DFT results

With r2SCAN meta-GGA, we obtain for Gd2MgIrO6 (P21/c) a crystal density of 8.89 g/cc, an E_compound − E_competing phases of 13 meV/atom and an atomization energy per atom of 6.14 eV atom⁻¹. Calculations on ScCrF5 (C2/c) (double counting: following, kelvin: 600) with PBEsol+DMFT at 600 K, paramagnetic yield a PM-state E_gap (DMFT) of 3.6 eV, a largest long-lived local moment along one axis in paramagnetic DMFT of 3.9 μB and a maximum instantaneous local moment along a single axis (DMFT) of 3.95 μB. Calculations on Cs2InNbSe4 (I-42m) with HSE06 hybrid DFT yield a computed minimum direct band gap of 2.07 eV. With PBEsol+DMFT at 600 K with U = 7.4 eV, paramagnetic, we obtain for Co4KO8 (I4/m) (u: 7.4, double counting: following, kelvin: 600) a PM-state E_gap (DMFT) of 0.0 eV, a mass enhancement m*/m from DFT+DMFT of 1.8, a coefficient of the T-linear electronic heat capacity per formula unit in DMFT of 95.6 mJ/(mol K²), a largest long-lived local moment along one axis in paramagnetic DMFT of 0.5 μB and a maximum instantaneous local moment along a single axis (DMFT) of 1.46 μB. Calculations on Cl2Hg3Se2 (I2_13) with r2SCAN meta-GGA yield a ΔHf of -0.57 eV atom⁻¹. Calculations on KN7P4 (Pnma) with r2SCAN meta-GGA yield an atomic volume of 11.8 Å³ per atom. Calculations on FeO4Ta (I4_1md) with r2SCAN+U yield a largest altermagnetic band splitting of 0.60 eV and an avg. altermagnetic splitting ΔE_avg of 0.107 eV. Calculations on InPaO4 (C2/c) (gap: HSE06, wavelength: 589, thickness: 500) with r2SCAN+rVV10 with independent particles and HSE06's gap, where absorption reaches 1 per μm (remark: by direct transitions alone, 0.09 eV above the indirect gap) yield a photon energy at which the absorption coefficient reaches 1 μm⁻¹ of 4.69 eV. With r2SCAN+U, we obtain for Co2O10Sr7 (Imm2) a crystal density of 5.09 g/cc. Calculations on K2MnTe2 (Ibam) with DFT (PBE) yield a crystal density of 3.52 g/cc, an E_compound − E_competing phases of -33 meV/atom and an atomization energy per atom of 2.89 eV atom⁻¹. Calculations on AlNiScSi (Cmc2_1) with DFT (PBE) yield a bulk modulus B0 of 123 GPa. With r2SCAN meta-GGA, we obtain for scheelite-type O4SmV (remark: 4f moments left out) a magnetic moment of 0.00 μB/atom.